Simulation summary

With r2SCAN with HSE06 band edges, we obtain for interstitial H in alpha-AlF3 in R-3c a q_max (stable charge states) of 1 e and a lowest stable charge state of -1 e.
With r2SCAN+rVV10 with HSE06 band edges, we obtain for a Cu_i center in ordered InAs0.25P0.75 in #215 (atomically ordered alloy) (remark: a lower state may be missing) a q_max (stable charge states) of 1 e and a lowest stable charge state of 0.00 e.
With r2SCAN with HSE06 band edges, we obtain for a Sn_Al center in wurtzite AlN (remark: this method missed its lab check) a q_max (stable charge states) of 1 e and a lowest stable charge state of -1 e.
Calculations on a Co_Zr center in ordered Hf0.5Zr0.5O2 in #65 with r2SCAN with HSE06 band edges (remark: a further charge may be stable; this method missed its lab check) yield a q_max (stable charge states) of 2 e.